Within HSE06, the (110) surface of PtGaGe [F-43m] (10.5 Å film) (remark: doubtful: it includes the strain energy of another functional's geometry) is found to have an E_surf of 1.09 J/m^2.

Within PBEsol, a neutral vacancy on the Si sublattice in Ca2 Pd2 Si1 [Fdd2] (30-atom host supercell) is found to have an average DOS within approximately ±0.4 eV of the Fermi level of 0.397 states/eV per atom.

Co1 Ir2 Zn1 [P4mm] was studied in PBEsol, where its polycrystalline longitudinal elastic wave velocity v_l equals 5.005 km/s, its v_t (polycrystal) equals 2.772 km/s and its Debye temperature (elastic) equals 391.9 K.

Within r2SCAN, Ag1 Al5 Ti4(110) [P4/mmm] (film thickness 6.0 Å) is found to have an E_surf of 1.72 J/m^2.